{"formula": "Sr₄Bi₃PaO₁₂", "sg": "No. 2", "xc": "DFT-r2SCAN", "calculated density [g/cm3]": 7.34, "decomposition energy ΔEd (compound minus competing phases) [meV/atom]": 14, "cohesion energy [eV atom⁻¹]": 5.21}
{"formula": "LaAgSn₂(P₂S₆)₂", "sg": "No. 1", "xc": "DFT-r2SCAN", "calculated density [g/cm3]": 3.56, "decomposition energy ΔEd (compound minus competing phases) [meV/atom]": 11, "cohesion energy [eV atom⁻¹]": 3.76}
{"formula": "Ni₂OsIr₂", "sg": "No. 12", "case": "(211̄) facet, no spin", "xc": "DFT-r2SCAN", "work function Φ [eV]": 5.35}
{"formula": "Ba₂YCoO₅", "sg": "No. 14", "xc": "r2SCAN+U", "theoretical VBM–CBM gap [eV]": 1.95}
{"formula": "LaAlGeO₅", "sg": "No. 55", "xc": "DFT-r2SCAN", "atomic volume [Å3/atom]": 11.5}
{"formula": "Sr2SnO4", "sg": "P-62m", "xc": "DFT-r2SCAN", "enthalpy of formation [eV atom⁻¹]": -2.59}
{"formula": "CdTeO₃", "sg": "No. 61", "xc": "r2SCAN+rVV10", "net magnetic moment μ [Bohr magnetons per atom]": 0.00}
{"formula": "YIn₁₁N₁₂", "sg": "No. 26", "xc": "Boltzmann equation in r2SCAN+rVV10", "highest-to-lowest directional ratio of lattice thermal conductivity κl at 300 K obtained by solving the BTE with r2SCAN force constants": 1.66, "lattice contribution to the thermal conductivity along the least conducting axis at 300 K, calculated by solving the BTE with the r²SCAN functional [W/mK]": 37.19, "⟨Γ/ω⟩ (phonon BTE, r2SCAN, 300 K) [%]": 0.28, "average κL at 300 K (BTE, r2SCAN) [W/mK]": 50.44, "mean phonon thermal conductivity κph at 300 K and 20 nm grain size calculated using r2SCAN with van der Waals corrections [W/mK]": 8.82}
{"formula": "LiPtH", "sg": "No. 187", "xc": "r2SCAN+rVV10", "enthalpy of formation [eV atom⁻¹]": -0.29}
{"formula": "NaInSb₂", "sg": "No. 4", "xc": "r2SCAN+rVV10", "calculated density [g/cm3]": 4.89, "decomposition energy ΔEd (compound minus competing phases) [meV/atom]": 58, "cohesion energy [eV atom⁻¹]": 2.60}
{"formula": "Bi(IO₃)(SO₄)", "sg": "No. 14", "xc": "DFT-r2SCAN", "r2SCAN-calculated ε_inf": 4.02}
{"formula": "Li2Mg2S3", "sg": "Imm2", "xc": "HSE06+D3", "theoretical VBM–CBM gap [eV]": 4.52}
{"formula": "Pt₃SnO₈", "sg": "No. 166", "case": "temperature: 300", "xc": "DFT-r2SCAN", "phonon thermal conductivity along the c axis at 300 K from r2SCAN Boltzmann transport calculations [W/mK]": 51.49}
{"formula": "Ca2V3O8", "sg": "C2/m", "xc": "r2SCAN+U", "shear modulus [GPa]": 58, "elastic modulus (E) [GPa]": 151}
{"formula": "ScTa₄C₄", "sg": "No. 87", "xc": "linear response in r2SCAN", "e-ph coupling parameter λ from the r²SCAN meta-GGA": 0.21}
{"formula": "Ca₄LaBiTe₄", "sg": "No. 87", "xc": "DFT-r2SCAN", "calculated density [g/cm3]": 5.03, "decomposition energy ΔEd (compound minus competing phases) [meV/atom]": 36, "cohesion energy [eV atom⁻¹]": 4.13}
{"formula": "HfSe", "sg": "No. 129", "case": "(001) facet", "xc": "r2SCAN+D4", "work function Φ [eV]": 3.36}
{"formula": "RbHoO₂", "sg": "No. 194", "case": "temperature: 300", "xc": "Boltzmann equation in PET-OMat, on a structure that the potential relaxed and DFT didn't", "directionally averaged lattice contribution to the thermal conductivity at 300 K (MLFF + BTE) [W/mK]": 6.85, "lattice thermal conductivity (LTC) along the highest-LTC direction, MLFF-based BTE, 300 K [W/mK]": 8.34, "smallest eigenvalue of κ_lat (ML potential, phonon BTE, T = 300 K) [W/mK]": 3.85, "κph anisotropy ratio (max/min, 300 K, MLFF + BTE)": 2.17, "average isotopically pure lattice thermal conductivity at 300 K (BTE, machine-learning potential) [W/mK]": 6.89, "mode-averaged relative phonon linewidth ⟨Γ/ω⟩ (MLFF + BTE, 300 K) [%]": 2.25}
{"formula": "LiMg₆ScO₈", "sg": "No. 225", "xc": "DFT-r2SCAN", "r2SCAN-calculated ε_inf": 3.21}
{"formula": "Li₂O₂", "sg": "No. 189", "xc": "DFT-r2SCAN", "static k value": 8.4}
{"formula": "Ba₃SnS", "sg": "No. 62", "xc": "DFT-r2SCAN", "net magnetic moment μ [Bohr magnetons per atom]": 0.00}
{"formula": "Tl₆TeO₁₂", "sg": "No. 148", "xc": "DFT-HSE06", "theoretical VBM–CBM gap [eV]": 0.81}
{"formula": "Y₂WN₄", "sg": "No. 62", "case": "temperature: 300", "xc": "Boltzmann equation in the hybrid HSE06", "HSE06 lattice thermal conductivity κ_lat at 300 K, averaged over x, y and z [W/mK]": 7.77, "HSE06 Boltzmann-transport lattice thermal conductivity κl along the poorest-conducting direction at 300 K [W/mK]": 5.13, "ratio of κL along the most conductive direction to that along the least conductive at 300 K (Boltzmann transport, HSE06)": 1.86, "mean phonon Γ/ω (HSE06, 300 K) [%]": 1.7, "coherence fraction κC/κL at 300 K (HSE06, BTE) [%]": 3.73}
{"formula": "ScAlBr₄Cl₂", "sg": "No. 5", "case": "(001) facet", "xc": "r2SCAN+rVV10", "surface energy [J/m2]": 0.09}
{"formula": "In₅SnTe₆", "sg": "No. 164", "xc": "DFT-r2SCAN", "rms electron velocity at the Fermi level [10⁵ m/s]": 6.29, "Drude plasma frequency for E ∥ a [eV]": 3.86, "plasma energy along the b direction [eV]": 3.86, "intraband plasma frequency for c-axis polarisation [eV]": 4.23}
{"formula": "PdU₂S₄", "sg": "No. 43", "xc": "DFT-HSE06", "theoretical VBM–CBM gap [eV]": 1.03}
{"formula": "InGeSiP", "sg": "No. 160", "xc": "r2SCAN+rVV10", "enthalpy of formation [eV atom⁻¹]": -0.15}
{"formula": "Cs2RbBi", "sg": "P63/mmc", "xc": "r2SCAN+rVV10", "shear modulus [GPa]": 5, "elastic modulus (E) [GPa]": 13}
{"formula": "SrPt₃Si", "sg": "No. 99", "xc": "DFT-PBEsol", "calculated density [g/cm3]": 12.72, "decomposition energy ΔEd (compound minus competing phases) [meV/atom]": -1, "density of states at the Fermi energy [per eV per atom]": 0.19}
{"formula": "Na₂YScS₄", "sg": "No. 166", "case": "(011̄5) facet", "xc": "DFT-r2SCAN", "surface energy [J/m2]": 0.61}
{"formula": "CsYZnSe₃", "sg": "No. 63", "xc": "DFT-HSE06", "theoretical minimum direct band gap [eV]": 3.13, "expt.": "band gap 2.41 eV (orthorhombic, single crystal, (010) face)"}
{"formula": "KNaSrHgSbAs", "sg": "No. 26", "xc": "r2SCAN+rVV10", "shear modulus [GPa]": 21, "elastic modulus (E) [GPa]": 50}